Computed values

At the HSE level, Cr incorporated on the Zr sublattice (CrZr) in monoclinic ZrO₂ (+1 charge state, S = 1/2, symmetry close to C1) shows a summed spin population Σρ(Cr) of 1.19 electrons, a summed spin population Σρ(O) of -0.20 electrons and a summed spin population Σρ(Zr) of 0.02 electrons.
According to r²SCAN on HSE06 geometries, Cr incorporated on the Mg sublattice (CrMg) in MgO (#225) (charge state 0, S = 2, approximate D4h symmetry) has a summed spin population Σρ(Cr) of 3.64 electrons, a summed spin population Σρ(Mg) of 0.04 electrons and a summed spin population Σρ(O) of 0.32 electrons.